Simulation summary

Within DFT-r2SCAN, PbNbP2O8 (C2/m) (remark: without LO-TO splitting) is found to have a highest-frequency Γ mode without LO–TO splitting of 1177 cm⁻¹.